Computed values

Q: What does transition-state theory on HSE06-D3(BJ)//r²SCAN+rVV10 give for the reaction O-H* + Hf(MeCp)2Me(OMe) → O-Hf(MeCp)2Me* + MeOH (Hf(MeCp)2Me(OMe) = methoxo(methyl)bis(methylcyclopentadienyl)hafnium) at a full inhibitor layer of bis(dimethylamino)dimethylsilane (bound by SiMe2(NMe2)2 + H* → SiC4H12N* + C2H7N; 1.7 per nm²), less one molecule per cell, on amorphous HfO2 with 6.7 OH per nm² (1.19 nm² cell, gas at 10 Pa) (remark: not checked against measurements; a spectator ligand has slipped on or left its metal; one patch of a glass that a learned potential made; with estimated vibrations)?
A: The log10 of the rate constant of the reverse reaction in s⁻¹ at 250 °C is 9.1.